(Mg, Si) co-doped layered hexagonal GaN with 16.7% Mg and 16.7% Si on the cation sites, layers held flat, clamped to the wurtzite phase's (0001) plane at 0% biaxial strain, one quasi-random Ga32Mg8Si8N48 cell / r2SCAN+rVV10 (remark: not checked against measurements) / total energy difference with respect to the wurtzite-phase film: 526.5 meV per formula unit
an α-In2Se3-type monolayer of AlInTe3 (Te-Al-Te-In-Te from the bottom), the polar form is the one with its fourfold metal below, in a form that is polar, but stacked as AbBaC, on its own relaxed lattice / r2SCAN (remark: not checked against measurements) / energy measured from that of the polar configuration: -1.79 meV per 5-atom cell
amorphous In-Zn mixed oxide with a molar In-to-Zn ratio of 5:1, O atom (bonded to 3 In at 2.10 to 2.15 Å), defect-free, quenched sample 7 / r2SCAN with semicore states (remark: such values missed their lab check; a learned potential made the glass) / electric quadrupole coupling constant C_Q of the O-17 nucleus: 2.74 MHz
cubic elemental rhodium (Rh) [Fm3̄m], in compression along [110], other stresses relaxed / r2SCAN / Rh–Rh distance for the most elongated neighbor pair under 0% compressive strain: 2.687 Å / Rh–Rh distance for the most elongated neighbor pair under 0.8% compressive strain: 2.687 Å / Rh–Rh distance for the most elongated neighbor pair under 2% compressive strain: 2.686 Å / Rh–Rh distance for the most elongated neighbor pair under 4% compressive strain: 2.685 Å / Rh–Rh distance for the most elongated neighbor pair under 6% compressive strain: 2.686 Å / Rh–Rh distance for the most elongated neighbor pair under 8% compressive strain: 2.690 Å
amorphous In-Ga oxide (In:Ga = 2:1), Ga atom (neighbours O at 1.80, 1.80, 1.86 and 1.88 Å; nearest metal In at 2.91 Å; 2.94 Å from the defect) at an O vacancy (charge +2; the missing O was bonded to 1 In and 2 Ga; nearest metals Ga at 2.6 Å, In at 2.7 Å, In at 2.9 Å, Ga at 2.9 Å and Ga at 3.5 Å) / r2SCAN (remark: such values missed their lab check; a learned potential made the glass; includes a lasting rearrangement of the glass) / ⁷¹Ga quadrupole coupling constant (C_Q): 16.3 MHz / asymmetry parameter of the nuclear quadrupole interaction: 0.42
Ge(001)-(2×1) slab with the remaining surface sites passivated by hydrogen, band of the antisymmetric stretch of H bonded to B and Ge (mixed with the symmetric stretch of H bonded to B and Ge; one mode per cell) at the reacting site after the step B2H6(g) → BH3* + BH3(g) (at the two atoms of one dimer (bare Ge and bare Ge)), 2.6 nm² cell / r2SCAN+rVV10 (remark: not checked against measurements; the product may have lower forms) / infrared intensity I⊥ (per cell, field perpendicular to the surface plane): 15 km/mol
zinc-blende gallium monoarsenide, Se-on-As substitution next to a vacancy on the Ga sublattice (Se_{As}–V_{Ga}), charge 0, spin 1, about Cs symmetry, nucleus: As with 4 Ga at 2.45 to 2.48 Å, 4.09 Å from the atom with the most spin, mean of 2 alike / DD-PBE0 on HSE06 geometries (remark: the ground state is unsure) / CQ(⁷⁵As): 13.6 MHz / ∫(ρ↑ − ρ↓) dV over the atom's Voronoi cell: 0.043 electrons
Ti2AlC [P63/mmc], P trapped at a vacancy of C, P next to 6 Ti / r2SCAN / minimum P-Ti distance: 2.28 Å / off-centre distance of phosphorus from the closest ideal carbon site (vacated): 0.00 Å
hydrogen interstitial (H_i) in amorphous In-Y oxide with In:Y = 5:1, charge -1, with H bonded to In at 2.00 Å, In at 2.07 Å, and 2.51 Å from the nearest O / r2SCAN (remark: a learned potential made the glass; this method's wavenumbers just missed their lab check) / top harmonic frequency among the H vibrations: 1220 1/cm / QB(H): -0.51 e
diffusion of the pair of substitutional Mo and a vacancy on Al sites along the Σ5 (210)[001] symmetric tilt grain boundary in L12 Al3Sc / r2SCAN (remark: not checked against measurements) / migration barrier along [001]: 1.50 eV / migration barrier along [12̄0]: 1.93 eV / migration barrier along the easiest direction, referenced to bulk: -0.54 eV / migration barrier in the easiest direction minus the bulk's, plus the segregation energy: -1.89 eV
layer of H adatoms on the stepped Ir(211) face, 15.1 H atoms/nm² / r2SCAN+rVV10 on rescaled rev-vdW-DF2 geometries (remark: the same calculation in rev-vdW-DF2 missed its lab check on pure metals) / mean adsorption energy per H atom relative to gaseous ½ H₂, negative if exothermic: -0.68 eV
amorphous sp²-BN, reaction B-N + H2S → B-SH + H-N of one molecule with one B-N bond, at the bond with the lowest transition state found / r2SCAN on r2SCAN+rVV10 geometries (remark: barely checked against measurements; the glass is a bond-switching model; probably about 0.2 eV too low, to judge by coupled cluster on molecules) / energy barrier relative to the most stable pre-reaction complex at the bond: 0.65 eV